First-principles data

Crystal & Space group & Functional & Energy of formation [eV per atom] \\
\hline
CsK$_{3}$Ag$_{2}$As$_{2}$ & Pm, no. 6 & DFT-r2SCAN & -0.48 \\